Crystal & Space group & Theory & Net magnetic moment [μB/atom] \\
\hline
AuMo$_2$S$_4$Br & Pmm2, No. 25 & r2SCAN & 0.00 \\